DFT results

## MgB₂GeO₆ (R3̄, no. 148)
MACE-MPA-0 (machine-learned potential) results
bulk modulus: 159 GPa

## Zr2Au4Mg3 (P-3m1)
PET-MAD-S 1.6 (machine-learned potential) results
bulk modulus: 87 GPa

## Mo₂WAl (P4/mmm, no. 123)
optPBE-vdW results
bulk modulus: 217 GPa

## Ag₃AuS₆ (P1, no. 1)
GGA-PBEsol results
bulk modulus: 42 GPa

## ScPt₆Ga (P4/mmm, no. 123)
r²SCAN results
bulk modulus: 229 GPa

## InSH (P-6m2), on the lattice of ScSH
r²SCAN results
bulk modulus: 170 GPa

## AgPd₂Sn₄ (R3̄m, no. 166)
PET-OMat-S (machine-learned potential) results
bulk modulus: 71 GPa

## Sc₃Au₂Ga (P4/mmm, no. 123)
SevenNet-l3i5 (machine-learned potential) results
bulk modulus: 98 GPa

## BeMgO₂ (I4̄2d, no. 122)
GGA-PBEsol results
bulk modulus: 158 GPa

## Zr₄Ta₄SiGe₃ (Pm, no. 6), on the lattice of Zr4Mo4SiGe3
PET-OMAD-S (machine-learned potential) results
bulk modulus: 189 GPa

## CaFeCoC₂ (I4̄m2, no. 119)
HISS results
bulk modulus: 151 GPa

## NbIr₂Fe (Cmcm, no. 63)
MACE-MPA-0 (machine-learned potential) results
bulk modulus: 262 GPa

## Mg2Hg2S3Se (Cmm2), on the lattice of Mg2Cd2S3Se
GGA-PBEsol results
bulk modulus: 59 GPa

## V₂WFe₂ (R3̄m, no. 166)
GGA-PBEsol results
bulk modulus: 229 GPa

## WPt₃ (Pm3̄n, no. 223)
EAM (force field) results
remark: doubtful: the cell is unstable against strain in DFT
bulk modulus: 239 GPa

## Ti₃WCoAl₅ (P4mm, no. 99)
EAM (force field) results
remark: doubtful: it relaxed to a cell whose proportions differ from the given one's by over 8%
bulk modulus: 87 GPa